{"compound": "ZrTi2VN4", "space_group": "R-3m, No. 166", "system": "(11-20) face, 6.0 Å slab", "method": "DFT (r2SCAN)", "DOS within ~0.2 eV of E_F [states/eV per atom]": 0.546}
{"compound": "LaNi2BiAs", "space_group": "P4/nmm", "system": "(100) surface, 6.6 Å film", "method": "DFT (LDA)", "remark": "doubtful", "DOS within ~0.2 eV of E_F [states/eV per atom]": 0.662}
{"compound": "Mg3Y3RhPd2", "space_group": "P-62m, No. 189", "method": "DFT (PBEsol)", "DOS within ~0.2 eV of E_F [states/eV per atom]": 0.713, "Voigt–Reuss–Hill shear modulus [GPa]": 26.24, "Young's modulus (Voigt–Reuss–Hill average) [GPa]": 71.00, "second-order elastic constant C11 [GPa]": 111.1, "second-order elastic constant C12 [GPa]": 61.53, "second-order elastic constant C13 [GPa]": 69.47}
{"compound": "Pt8Ni", "space_group": "I4/mmm, No. 139", "system": "(001) face, 7.7 Å slab", "method": "optB88-vdW", "DOS within ~0.2 eV of E_F [states/eV per atom]": 1.584, "DOS spin polarization near E_F [%]": -17.32, "largest atomic spin magnetic moment [μB]": 0.908}
{"compound": "ordered TiTa0.5Nb0.5C2", "space_group": "P4mm, No. 99", "method": "r²SCAN+SOC", "DOS within ~0.2 eV of E_F [states/eV per atom]": 0.248}
{"compound": "TaNi3", "system": "(0001)-oriented film, around 13 Å in thickness", "method": "DFT (LDA)", "DOS within ~0.2 eV of E_F [states/eV per atom]": 0.436}
{"compound": "Ru3Ir2Ni", "space_group": "P3m1, No. 156", "system": "(11-20) face, 8.1 Å slab", "method": "hybrid DFT (HSE06)", "DOS within ~0.2 eV of E_F [states/eV per atom]": 0.842}
{"compound": "Zr2PdGe2", "space_group": "P4/mbm, No. 127", "system": "(100) face, 6.6 Å slab", "method": "r²SCAN+D3(BJ)-ATM", "remark": "doubtful: the average over energy may be far from the value at the Fermi level itself, and can even change the other way", "DOS within ~0.2 eV of E_F [states/eV per atom]": 0.516}
{"compound": "Y6GaAs2", "space_group": "P-62m, No. 189", "system": "(10-10) face, 20.3 Å slab", "method": "hybrid DFT (HSE06)", "DOS within ~0.2 eV of E_F [states/eV per atom]": 0.719}
{"compound": "Ag2PdSn", "space_group": "P-6m2, No. 187", "system": "(11-20) face, 6.0 Å slab", "method": "hybrid DFT (HSE06)", "remark": "doubtful", "DOS within ~0.2 eV of E_F [states/eV per atom]": 0.304}
{"compound": "BaPdP", "space_group": "P-6m2, No. 187", "system": "(11-20) face, 6.2 Å slab", "method": "r²SCAN+SOC", "DOS within ~0.2 eV of E_F [states/eV per atom]": 0.879}
{"compound": "ZrCrB", "space_group": "P4/nmm", "system": "(001) surface, 13.4 Å film", "method": "LDA (VWN)", "DOS within ~0.2 eV of E_F [states/eV per atom]": 0.761}